Simulation summary

- Bi₃ScS₆(010) surface (P2₁/m), t_film = 7.7 Å: PBEsol surface energy 0.38 J m-2
- HgCu₂SiSSe₃(010) surface (Cm), t_film = 4.0 Å: LDA surface energy 0.61 J m-2